formula, space group, functional, result
orthorhombic SrCa₂Ge₄, Immm, r2SCAN, "electrons per atom (filled shells, Ge 4s) 1.5; band centre from the Fermi level (filled shells, Ge 4s) -8.76 eV; electrons per atom (filled shells, Ge 4p) 3.4; band centre from the Fermi level (filled shells, Ge 4p) -2.86 eV"
ErPdGe, Imm2, r2SCAN, "electrons per atom (filled shells, Er 5d) 2.0; band centre from the Fermi level (filled shells, Er 5d) -2.80 eV; electrons per atom (filled shells, Pd 4d) 9.2; band centre from the Fermi level (filled shells, Pd 4d) -3.63 eV; electrons per atom (filled shells, Ge 4s) 1.3; band centre from the Fermi level (filled shells, Ge 4s) -9.01 eV"
monoclinic CrUF₆, C2/m, r²SCAN+U, "electrons per atom (filled shells, F 2p) 5.5; band centre from the valence band top (filled shells, F 2p) -6.35 eV"
tetragonal Pt₂ZnAl, I4/mmm, r2SCAN, "electrons per atom (filled shells, Pt 5d) 9.1; band centre from the Fermi level (filled shells, Pt 5d) -4.27 eV; electrons per atom (filled shells, Zn 3d) 10; band centre from the Fermi level (filled shells, Zn 3d) -8.04 eV; electrons per atom (filled shells, Al 3p) 2.5; band centre from the Fermi level (filled shells, Al 3p) -5.11 eV"